rock-salt LiCl (Fm-3m), neutral Li vacancy, 32-atom cell, Li-rich by DFT (PBEsol) → formation energy 4.84 eV
cubic SrTiO3 (Pm-3m), neutral Sr vacancy, 40-atom cell, from the pure elements by DFT (PBE) → formation energy 8.26 eV